Computed values

the aqueous cleavage of the Ti-O bond of Ti(OH)3-OSi(OH)3 (a cluster model of a silicate of Ti) by acid hydrolysis with H3O⁺, 3 further explicit waters, etchant at 1 mol/L, hydrolysis; ωB97M-V/SMD//B3LYP-D4 (remark: this method missed its lab check; the metal has fewer neighbors than in many solids, so may react far more easily than its film; the metal may hold too few waters; ωB97M-V's barriers on metals are below measured ones; forms with a further bridge, which can be much lower, were left out); in vacuo electronic energy contribution to the free energy of activation at 25 °C 132.2 kJ mol⁻¹; implicit solvation term in ΔG‡ (25 °C) -94.5 kJ mol⁻¹; ZPE contribution to ΔG‡ at 25 °C -5.2 kJ mol⁻¹; finite-temperature enthalpy correction to the Gibbs free energy barrier (without ZPVE) at 25 °C -1.9 kJ mol⁻¹; entropy term (-TΔS) of the free energy barrier at 25 °C 3.1 kJ mol⁻¹
reaction HF + Al(OH)2(OAlCl2(H2O))(H2O) → AlFCl2(H2O) + Al(OH)3(H2O) in water, 1 molar in pure water, molecules treated as undissociated, explicit solvent omitted; r2SCAN-D4/SMD//B3LYP-D4 (remark: checked against only a few measurements; the continuum hydrates HF too weakly); ΔG at 25 °C -10.2 kJ mol⁻¹
Rh(C2H4)2(acac) adsorbed on Rh(100), acac: acetylacetonate; rev-vdW-DF2 (remark: this method missed its lab check); adsorption energy E_ads (negative = bound) -3.04 eV; ΔE_f [Rh(s), CH4(g), H2O(g), H2(g) reference] 7.04 eV
isolated Nb(ads) at step B (triangular microfacet) of Ru(0001); RPBE; E_step − E_terrace (adatom at the lower step edge) -0.584 eV
HCOOH at the mono-Cl-terminated Si(111) surface, one Cl per topmost Si, intact molecule, surface coverage 0.87 nm^-2; ωB97M-V//r2SCAN+rVV10 (remark: not checked against measurements); adsorption energy (negative if bound) -0.22 eV
AlN, point defect Pt_Al, 0 charge state, S = 3/2, near-C3v symmetry; hybrid DFT (HSE06); total spin population on the Al atoms 0.15 electrons; total spin population on the N atoms 1.33 electrons; total spin population on the Pt atoms 1.52 electrons
the third intermediate in the aqueous cleavage of the Si-O bond of SiF3-OHf(OH)3 (a cluster model of a silicate of Hf) by HF2⁻, 3 further explicit waters, etchant at 1 mol/L, associative path; at this point: adduct; ωB97M-V/SMD//B3LYP-D4; Si–O(leaving group) Wiberg bond index 0.47; partial charge on the central Si from IAO population analysis 1.99 e; net atomic charge of the leaving O from IAO population analysis -0.82 e
bare Ir(111) surface, band of the bend of IrH bonded to 9 Ir (the lower in wavenumber of 2 such; one mode per cell) at the reacting site after the step H2O → OH* + H* (H2O dissociates at a bond to H), slab model with a cell area of 1.0 nm²; r2SCAN+rVV10 (remark: such values missed their lab check in r2SCAN+rVV10; the product may have lower forms); harmonic vibrational wavenumber ν̃ 402 cm-1; harmonic frequency of the deuterated isotopologue (D replacing H) 286 cm-1
a-InGaZnO4 (low density, 5.53 g/cc), O atom (of a hydroxyl; neighbours Ga at 1.94 Å (which has 4 O), Zn at 2.08 Å (4 O), Zn at 2.11 Å (4 O); H at 0.986 Å; 0.99 Å from the defect) at interstitial H (charge +1; as a hydroxyl; nearest metals Zn at 2.5 Å, Ga at 2.5 Å, Zn at 2.5 Å, Ga at 2.7 Å and Zn at 3.0 Å); LAK with a full core hole on r2SCAN geometries (remark: such values missed their lab check; a learned potential made the glass); O K-edge absorption onset shift relative to the same atom without the defect 2.33 eV; change in oxygen K-edge X-ray absorption centroid energy from that of the same atom without the defect 0.91 eV
sinoite (Si2N2O), point defect Cr_Si, charge -1, spin 3/2, about C1 symmetry, nucleus: Si with 1 O at 1.62 Å and 3 N at 1.66 to 1.74 Å, 3.02 Å from the atom with the most spin; hybrid DFT (HSE06) (remark: the isotropic part lacks core polarization); isotropic part of the ²⁹Si hyperfine tensor -6.63 MHz; anisotropic part b of the silicon-29 hyperfine interaction (where A∥ = a + 2b) -0.61 MHz
inward diffusion of Cl at hexagonal MoSi2(10-11) terminated by Si, 1.4 × 10¹⁴ Cl atoms/cm², from the preferred adsorption site to the preferred site up to 2.15 Å below the surface; rev-vdW-DF2 (remark: not checked against measurements; a lower route may have been missed; the saddle leads to a state with a displaced host atom); overall activation energy (no ZPE) 7.59 eV; ZPE-corrected barrier minus uncorrected barrier 0.02 eV; attempt frequency at 300 °C 1.2e+12 s⁻¹
α-cristobalite SiO2(101) with a single-silanol density of 4.9 nm⁻², reaction O-Zr(NEtMe)3* + H2 → O-ZrH(NEtMe)2* + HNEtMe (co-reactant's ligand exchange; following O-H* + Zr(NEtMe)4 → O-Zr(NEtMe)3* + HNEtMe; the grafted Zr is bonded to one O and one OH of the surface), computational cell spanning 1.63 nm^2; transition-state theory on rev-vdW-DF2//r2SCAN+rVV10 (remark: r2SCAN+rVV10 missed its lab check on barriers; a barrierless path may exist; the products lie above the transition state); log10 of the pseudo-first-order rate constant (s⁻¹) for reaction of a free site with the gas at 1 Torr and 100 °C -9.5; log10 of the pseudo-first-order rate constant (s⁻¹) for reaction of a free site with the gas at 1 Torr and 200 °C -6.7; log10 of the pseudo-first-order rate constant (s⁻¹) for reaction of a free site with the gas at 1 Torr and 300 °C -4.8; log10 of the pseudo-first-order rate constant (s⁻¹) for reaction of a free site with the gas at 1 Torr and 400 °C -3.6
amorphous oxide of In and Zn in the atomic ratio 1:5, O atom (bonded to 4 Zn at 1.96 to 2.03 Å), quenched, defect-free, sample ID 5; HSE06 on r2SCAN geometries (remark: such values missed their lab check; a learned potential made the glass); oxygen-17 quadrupolar coupling C_Q 2.53 MHz
Mg-Nb co-doped m-ZrO2 (P21/c), 6.25 cat% Mg and 12.5 cat% Nb, 0 GPa, Zr26Nb4Mg2O64 quasirandom supercell, single configuration; HSE06 on r2SCAN+rVV10 geometries (remark: not checked against measurements); calculated energy gap (counting any defect levels) 4.57 eV
a bilayer of H-WSTe (S-W-Te from the bottom) midway between AbA BaB and AbA CbC stacking, sites lettered from the bottom, anions in capitals; HSE06-D3(BJ) on r2SCAN+rVV10 geometries (remark: not checked against measurements); electrostatic potential step Δφ across the slab (vacuum above minus below) 2874.8 mV
rhodium interstitial in amorphous TeO2, charge q = +1, average of all cells; PBEsol on r2SCAN geometries (remark: not checked against measurements; a learned potential made the glass; a lower path may be missing); migration barrier over 10 Å from the lowest-energy site 2.41 eV